First-principles data

formula, method, remark, "ΔE_seg (reference: most stable solute site in bulk Ru, negative = segregation favored) [eV]"
grain-boundary diffusion of Pd along the (10-11)[1-210] symmetric tilt boundary of hcp Ru, r²SCAN, this method missed its lab check, -0.14